Calculated properties

1. hafnia (space group P42/nmc, tetragonal), neutral native hafnium interstitial, 24-atom cell, O-rich: MACE-MPA-0 (machine-learned potential) energy of formation 17.29 eV
2. In2TeSe (space group P4/mmm, tetragonal), neutral selenium-on-indium antisite (next to 4 Se and 2 Te), 32-atom cell, from the pure elements: r2SCAN (remark: doubtful: it includes the strain energy of another functional's geometry) energy of formation 0.95 eV
3. HfTi7Si8 (space group Fmmm), neutral Si vacancy (site 2 of 2), 32-atom cell, from the pure elements: PBEsol (remark: doubtful) energy of formation 2.17 eV
4. indium disilicate (space group C2/m, monoclinic), neutral vacant silicon site, 33-atom cell, from the pure elements: SevenNet-l3i5 (machine-learned potential) energy of formation 14.72 eV
5. NbMoN2 (space group P-6m2, hexagonal), neutral vacant molybdenum site, 36-atom cell, from the pure elements: r2SCAN+rVV10 energy of formation -0.39 eV
6. Ge3Si3N8 (space group R3, rhombohedral), neutral vacant germanium site, 28-atom cell, from the pure elements: PBEsol energy of formation 8.49 eV
7. In2GaAlO6 (space group R3, rhombohedral), neutral vacant indium site (site 1 of 2), 40-atom cell, from the pure elements: MACE-MPA-0 (machine-learned potential) energy of formation 7.01 eV
8. In4Ga4As7Sb (space group Amm2, orthorhombic), neutral vacant arsenic site (site 3 of 5), 32-atom cell, from the pure elements: MACE-MPA-0+D3(BJ) (machine-learned potential) energy of formation 2.07 eV